First-principles data

Al₆As₅P in Cm, #8, Ga incorporated on the Al sublattice (site 3 of 4), 1 in 18 by MACE-MPA-0 (machine-learned potential) → substitution energy 0.3 eV
Al₆SrZn₂ in P4/mmm, #123, Ca incorporated on the Sr sublattice, 1 in 4 by r²SCAN (remark: doubtful) → density of states within about 0.4 eV of the Fermi level 0.376 states/eV per atom